Simulation summary

HSE03 run on tetragonal Hf3Sb (110) [I-4], 15.7 Å thick layer (remark: doubtful: it includes the strain energy of another functional's geometry) finished: surface formation energy = 1.55 J m-2
HISS+SOC run on orthorhombic Ba2MgAsSb (100) [Cmc21], 7.1 Å thick layer (remark: doubtful: it includes the strain energy of another functional's geometry) finished: surface formation energy = 0.78 J m-2
HSE06 run on orthorhombic CaIrIn4 (001) [Pmma], 7.4 Å thick layer (remark: doubtful: it includes the strain energy of another functional's geometry) finished: surface formation energy = 0.97 J m-2
HISS run on tetragonal CoPtCu2 (110) [P4mm], 5.6 Å thick layer (remark: doubtful: it includes the strain energy of another functional's geometry) finished: surface formation energy = 1.63 J m-2
r2SCAN run on monoclinic Pd2AuAg2In2 (100) [C2/m], 4.6 Å thick layer finished: surface formation energy = 0.96 J m-2
r2SCAN+SOC run on tetragonal MgLaSi2 (110) [I41/amd], 4.5 Å thick layer (remark: doubtful: it includes the strain energy of another functional's geometry) finished: surface formation energy = 1.07 J m-2
MACE-MPA-0 (machine-learned potential) run on tetragonal HfTa5Mo4 (101) [P4/mmm], 9.5 Å thick layer finished: surface formation energy = 2.92 J m-2
r2SCAN+rVV10 run on heazlewoodite (trinickel disulfide), (0001)-oriented surface, 4.7 Å thick layer (remark: doubtful: it includes the strain energy of another functional's geometry) finished: surface formation energy = 1.67 J m-2
PET-OMAD-S (machine-learned potential) run on monoclinic ordered In0.5Ga0.5S (010) [P21/m], 11.0 Å thick layer finished: surface formation energy = 0.28 J m-2
PBEsol run on trigonal PtNiAl3 (11-20) [P3m1], 4.1 Å thick layer finished: surface formation energy = 1.73 J m-2
r2SCAN run on tetragonal TaPt (110) [P4/mmm], 9.9 Å thick layer finished: surface formation energy = 2.73 J m-2
HSE12 run on tetragonal WRu3 (100) [I4/mmm], 9.5 Å thick layer (remark: doubtful: it includes the strain energy of another functional's geometry) finished: surface formation energy = 3.48 J m-2
LDA run on pyrite-type GeN2 (110), 6.6 Å thick layer (remark: doubtful: it includes the strain energy of another functional's geometry) finished: surface formation energy = 2.75 J m-2
PET-MAD-S 1.6 (machine-learned potential) run on monoclinic ordered Si1.5Ge0.5C (010) [Cm], 4.7 Å thick layer finished: surface formation energy = 1.51 J m-2
rev-vdW-DF2 run on monoclinic IrBiSb (100) [P21/c], 18.3 Å thick layer (remark: doubtful: it includes the strain energy of another functional's geometry) finished: surface formation energy = 1.01 J m-2
PBEsol run on tetragonal MgLaRhGe2 (100) [I-4m2], 6.2 Å thick layer finished: surface formation energy = 1.45 J m-2
HSE12s run on Zr2O [P42/mnm], (001) surface, 4.9 Å film (remark: doubtful: it includes the strain energy of another functional's geometry) finished: surface formation energy = 1.79 J m-2
LDA run on monoclinic BeHg5Te6 (010) [Cm], 6.7 Å thick layer (remark: doubtful: it includes the strain energy of another functional's geometry) finished: surface formation energy = 0.33 J m-2
BEEF-vdW run on rhombohedral RuCo3Cu (11-20) [R3m], 7.6 Å thick layer (remark: doubtful: it includes the strain energy of another functional's geometry) finished: surface formation energy = 2.19 J m-2
LDA run on hexagonal manganese(II) selenide (11-20) [P63/mmc], 9.4 Å thick layer (remark: not the ground state; doubtful: it includes the strain energy of another functional's geometry) finished: surface formation energy = 0.88 J m-2
r2SCAN+D3(BJ) run on monoclinic PtPdTe4 (110) [C2/m], 7.9 Å thick layer (remark: doubtful: it includes the strain energy of another functional's geometry) finished: surface formation energy = 0.86 J m-2
PBEsol run on monoclinic Pt2GeSi2 (010) [P21/m], 7.2 Å thick layer finished: surface formation energy = 1.51 J m-2
PBEsol+SOC run on hexagonal Ru3Co (0001) [P63/mmc], 4.2 Å thick layer finished: surface formation energy = 2.81 J m-2
HSE06 run on monoclinic ordered InP0.5Sb0.5 (010) [P21/m], 11.0 Å thick layer (remark: doubtful: it includes the strain energy of another functional's geometry) finished: surface formation energy = 0.31 J m-2